Computed values

According to DFT-HSE06, a Sr_Hf center in monoclinic HfO2 (charge -1, spin 1/2, about C1 symmetry, nucleus: Sr with 7 O at 2.28 to 2.48 Å, part of the defect, 2.38 Å from the atom with the most spin) (remark: this charge is never the stable one) has a f-orbital spin population in the atom's PAW sphere of 0.002 electrons.

At the DFT-HSE06 level, the (V_O + Mg_Hf) complex in HfZrO4 [Pc, #7] (polar orthorhombic phase, Hf and Zr in alternate (001) planes, charge -1, spin 1/2, on the O site with 2 Hf and 1 Zr at a mean 2.11 Å, about C1 symmetry, nucleus: Zr with 6 O at 2.02 to 2.23 Å, with the most spin) shows a f-orbital spin population in the atom's PAW sphere of 0.001 electrons.